Calculated properties

formula	symmetry	system	theory	result	lab value
Rh3Pd	P4/mmm, no. 123	-	r²SCAN	density 12.29 g/cm³; energy above competing phases 50 meV/atom; cohesive energy 5.06 eV/atom; states at Fermi level 1.44 per eV per atom	-
Sc4FeAl3	P4/mmm, no. 123	-	r²SCAN	density 3.54 g/cm³; energy above competing phases 35 meV/atom; cohesive energy 4.31 eV/atom; states at Fermi level 0.55 per eV per atom	-
La3Zn2Sn2	Immm, no. 71	-	r2SCAN+rVV10	density 6.60 g/cm³; energy above competing phases 8 meV/atom; cohesive energy 4.02 eV/atom; states at Fermi level 0.56 per eV per atom	-
Ca11Zn(O2)6F12	P1, no. 1	-	r²SCAN	density 3.32 g/cm³; energy above competing phases 60 meV/atom; cohesive energy 4.97 eV/atom	-
Pb31RuSe32	Fmm2	-	r2SCAN+rVV10	density 8.21 g/cm³; energy above competing phases 40 meV/atom; cohesive energy 3.58 eV/atom	-
Ti2NiRhSb2	R3m, no. 160	-	r2SCAN+rVV10	density 7.70 g/cm³; energy above competing phases 49 meV/atom; cohesive energy 5.08 eV/atom; states at Fermi level 0.60 per eV per atom	-
Zn2TeS	I-42d, no. 122	-	r²SCAN	density 5.09 g/cm³; energy above competing phases 39 meV/atom; cohesive energy 2.78 eV/atom	-
MgCdO2	P3m1, no. 156	-	r²SCAN	density 5.00 g/cm³; energy above competing phases 144 meV/atom; cohesive energy 4.09 eV/atom	-
Ba16Cu15InO24	Cm, no. 8	non-spin-polarized	r2SCANh	density 5.07 g/cm³	-
Rb4CdCl6	R-3c	-	r2SCAN+rVV10	density 3.26 g/cm³; energy above competing phases -16 meV/atom; cohesive energy 3.23 eV/atom	-
Sc3GaO6	Ia-3	-	r²SCAN	density 4.37 g/cm³; energy above competing phases 43 meV/atom; cohesive energy 6.55 eV/atom	-
TaNbS4	Pm, no. 6	-	optB86b-vdW	density 5.75 g/cm³; energy above competing phases 4 meV/atom; states at Fermi level 0.74 per eV per atom	-
DyCu4Be	P-6m2, no. 187	-	r²SCAN	density 8.47 g/cm³; energy above competing phases 38 meV/atom; states at Fermi level 0.57 per eV per atom	-
SrSn	Cmcm, no. 63	-	r²SCAN	density 4.91 g/cm³; energy above competing phases -77 meV/atom; cohesive energy 3.32 eV/atom; states at Fermi level 0.37 per eV per atom	density = 5.02 g/cm³ (CrB type, X-ray diffraction)
Zn3FeSn4P16O48	P2, no. 3	-	r²SCAN	density 3.45 g/cm³; energy above competing phases 70 meV/atom; cohesive energy 5.06 eV/atom	-
La2Cu5Ga3	Ibam	-	r²SCAN	density 7.42 g/cm³; energy above competing phases 50 meV/atom; cohesive energy 3.95 eV/atom; states at Fermi level 0.72 per eV per atom	-
Ca2NBr	R-3m, no. 166	-	r²SCAN	density 3.55 g/cm³; energy above competing phases -126 meV/atom; cohesive energy 4.21 eV/atom	-
Sc4TiN5	I4/m, no. 87	-	r²SCAN	density 4.54 g/cm³; energy above competing phases 7 meV/atom; cohesive energy 6.60 eV/atom; states at Fermi level 0.18 per eV per atom	-
BaYAgSe3	Cmcm, no. 63	-	r2SCAN+rVV10	density 5.92 g/cm³; energy above competing phases -22 meV/atom; cohesive energy 4.79 eV/atom	-
CdAlAsSe	R3m	-	r2SCAN+rVV10	density 4.85 g/cm³; energy above competing phases 11 meV/atom; cohesive energy 3.37 eV/atom	-
HfZr5C6	C2/m, no. 12	-	revTPSS	density 7.61 g/cm³; states at Fermi level 0.15 per eV per atom	-
PrTcAl	Imma	-	r²SCAN	density 7.33 g/cm³; energy above competing phases 81 meV/atom; states at Fermi level 0.61 per eV per atom	-
Sc2ZnGa5	P4/mmm, no. 123	-	r²SCAN	density 6.30 g/cm³; energy above competing phases -6 meV/atom; cohesive energy 3.48 eV/atom; states at Fermi level 0.30 per eV per atom	-
NdHoZr2O7	Imma	-	r²SCAN	density 6.77 g/cm³; energy above competing phases 37 meV/atom	-